CaZn₂AlSi(100) surface [I4̄m2, no. 119], 10.0-Å-thick slab by r²SCAN -> mean distance to the nearest neighbour 2.614 Å, distance between the film's outermost nuclei 8.330 Å, shortest distance between two atoms 2.434 Å
TiCoAl4 [Amm2], (010) surface, 3.9 Å film by r²SCAN -> mean distance to the nearest neighbour 2.438 Å, distance between the film's outermost nuclei 2.963 Å, shortest distance between two atoms 2.354 Å
FeRhPd(100) surface [P4/nmm, no. 129], 5.4-Å-thick slab by PBEsol -> mean distance to the nearest neighbour 2.459 Å, distance between the film's outermost nuclei 3.952 Å, shortest distance between two atoms 2.305 Å
Zr₆PdSe₂, film, in (101̄0) orientation,, about 13 Å thick, orientation given in the ordered crystal's axes, with hafnium in place of the outermost zirconium by PBEsol -> mean distance to the nearest neighbour 2.738 Å, height between the outermost atoms 11.13 Å, distance from a replaced site to the nearest atom of the rest of the film 2.805 Å
Mg3Sc3Pd2Au, (10-10) film, about 12 Å thick (on the ordered crystal's own axes), with Ca for the outermost Mg by PBEsol -> mean distance to the nearest neighbour 2.689 Å, height between the outermost atoms 11.10 Å, distance from a replaced site to the nearest atom of the rest of the film 2.727 Å
MgAgInSe3 [Cm], (010) surface, 6.4 Å film by HSE06 -> mean distance to the nearest neighbour 2.534 Å, distance between the film's outermost nuclei 4.844 Å, shortest distance between two atoms 2.488 Å
MgFe₄Rh₅(110) surface [P4/mmm, no. 123], 4.2-Å-thick slab by PBEsol -> mean distance to the nearest neighbour 2.485 Å, distance between the film's outermost nuclei 2.441 Å, shortest distance between two atoms 2.424 Å
Ti2Se3 [R-3c], (10-11) surface, 10.3 Å film by r²SCAN -> mean distance to the nearest neighbour 2.472 Å, distance between the film's outermost nuclei 11.06 Å, shortest distance between two atoms 2.367 Å
Sc₅Sb₄S(100) surface [I4/mmm, no. 139], 6.0-Å-thick slab by r²SCAN -> mean distance to the nearest neighbour 2.788 Å, distance between the film's outermost nuclei 4.531 Å, shortest distance between two atoms 2.619 Å
Ni4Au2Sn7 [C2/m], (100) surface, 19.7 Å film by r²SCAN -> mean distance to the nearest neighbour 2.608 Å, distance between the film's outermost nuclei 18.01 Å, shortest distance between two atoms 2.522 Å
CaY₂Cu(110) surface [P4/mmm, no. 123], 4.9-Å-thick slab by r²SCAN -> mean distance to the nearest neighbour 2.950 Å, distance between the film's outermost nuclei 2.623 Å, shortest distance between two atoms 2.726 Å
InAlBP₃(010) surface [Imm2, no. 44], 9.2-Å-thick slab by PBEsol -> mean distance to the nearest neighbour 2.203 Å, distance between the film's outermost nuclei 8.099 Å, shortest distance between two atoms 1.936 Å
Hf2Co3Ge [P63/mmc], (10-10) surface, 4.3 Å film by r²SCAN -> mean distance to the nearest neighbour 2.449 Å, distance between the film's outermost nuclei 3.140 Å, shortest distance between two atoms 2.293 Å
Pt₂SSe₃ [Pm, no. 6], two-dimensional (2D) nanosheet, layer number N = 1 by HSE06+D3 -> mean distance to the nearest neighbour 2.444 Å, height between the outermost atoms 2.784 Å, lattice constant a 3.633 Å, lattice constant b 12.59 Å
CaLa₂Ni₄Ga₂(010) surface [C2/m, no. 12], 8.3-Å-thick slab by r²SCAN -> mean distance to the nearest neighbour 2.498 Å, distance between the film's outermost nuclei 6.691 Å, shortest distance between two atoms 2.326 Å
La₄InGa₂(101̄1) surface [R3̄m, no. 166], 8.9-Å-thick slab by r²SCAN -> mean distance to the nearest neighbour 3.092 Å, distance between the film's outermost nuclei 7.442 Å, shortest distance between two atoms 2.962 Å
Fe₇GaAl₄(101̄0) surface [P3̄m1, no. 164], 3.5-Å-thick slab by PBEsol -> mean distance to the nearest neighbour 2.389 Å, distance between the film's outermost nuclei 2.776 Å, shortest distance between two atoms 2.378 Å
Ag4Cu3 [C2/m], (110) surface, 10.9 Å film by r²SCAN -> mean distance to the nearest neighbour 2.549 Å, distance between the film's outermost nuclei 10.28 Å, shortest distance between two atoms 2.378 Å
TaNO(001) surface [C2/m, no. 12], 6.4-Å-thick slab by r²SCAN -> mean distance to the nearest neighbour 1.930 Å, distance between the film's outermost nuclei 4.722 Å, shortest distance between two atoms 1.870 Å
Sr₄Ca₃(110) surface [I4/mmm, no. 139], 9.7-Å-thick slab by r²SCAN -> mean distance to the nearest neighbour 3.849 Å, distance between the film's outermost nuclei 6.548 Å, shortest distance between two atoms 3.735 Å
Fe₃Pt₄Ni₂(100) surface [C2/m, no. 12], 11.8-Å-thick slab by r²SCAN -> mean distance to the nearest neighbour 2.541 Å, distance between the film's outermost nuclei 10.41 Å, shortest distance between two atoms 2.427 Å
Mn₆Co₅Ge(010) surface [Cmmm, no. 65], 12.1-Å-thick slab by PBEsol -> mean distance to the nearest neighbour 2.404 Å, distance between the film's outermost nuclei 10.22 Å, shortest distance between two atoms 2.309 Å
Si4CGe3 [P3m1], (11-20) surface, 3.7 Å film by r²SCAN -> mean distance to the nearest neighbour 2.139 Å, distance between the film's outermost nuclei 2.615 Å, shortest distance between two atoms 1.811 Å
Rb2CaZn2Se4 [C2/m], (010) surface, 4.1 Å film by HSE06 -> mean distance to the nearest neighbour 2.622 Å, distance between the film's outermost nuclei 4.180 Å, shortest distance between two atoms 2.306 Å
Hf4C3N [P4/mmm], (110) surface, 6.9 Å film by r²SCAN -> mean distance to the nearest neighbour 2.245 Å, distance between the film's outermost nuclei 4.657 Å, shortest distance between two atoms 2.165 Å
HfTiN(112̄0) surface [P3m1, no. 156], 9.3-Å-thick slab by r²SCAN -> mean distance to the nearest neighbour 2.076 Å, distance between the film's outermost nuclei 7.856 Å, shortest distance between two atoms 1.935 Å
Ba₆CaMg, film, in (100) orientation,, thickness ≈ 10 Å, indexed as {110} in the underlying tetragonal cell, Y substituted for the outermost Ca by PBEsol -> mean distance to the nearest neighbour 3.822 Å, height between the outermost atoms 6.394 Å, distance from a replaced site to the nearest atom of the rest of the film 3.649 Å
SrLaO4 [Cm], (010) surface, 4.1 Å film by r²SCAN -> mean distance to the nearest neighbour 1.947 Å, distance between the film's outermost nuclei 2.130 Å, shortest distance between two atoms 1.360 Å
MnSbTe [P3m1, no. 156], two-dimensional (2D) nanosheet, 2L by rVV10 -> mean distance to the nearest neighbour 2.695 Å, height between the outermost atoms 9.350 Å, mean spacing of the layers 6.134 Å
Rb2P2MnS6 [P21/c], (010) surface, 6.1 Å film by HSE06 -> mean distance to the nearest neighbour 2.308 Å, distance between the film's outermost nuclei 4.137 Å, shortest distance between two atoms 2.013 Å
Au₂In₆Sn(101̄0) surface [P3̄m1, no. 164], 16.1-Å-thick slab by r²SCAN -> mean distance to the nearest neighbour 2.846 Å, distance between the film's outermost nuclei 14.87 Å, shortest distance between two atoms 2.710 Å
Ta2WMoP4 [P-6m2], (11-20) surface, 4.9 Å film by r²SCAN -> mean distance to the nearest neighbour 2.436 Å, distance between the film's outermost nuclei 3.657 Å, shortest distance between two atoms 2.303 Å